Computed values

* BaCaVO(PO₄)₂ (P2₁/c): r2SCAN+U site-averaged V spin moment (incl. induced contributions) 1 Bohr magnetons
* Cu2PtO4 (C2/m): r2SCAN+U site-averaged Cu spin moment (incl. induced contributions) 1 Bohr magnetons
* titanium tin hydride Ti₃SnH (Pm3̄m): DFT (r2SCAN) site-averaged Ti spin moment (incl. induced contributions) 0.46 Bohr magnetons
* Ti₃SeBr₄Cl₃ (P3): r2SCAN+U+rVV10 site-averaged Ti spin moment (incl. induced contributions) 1 Bohr magnetons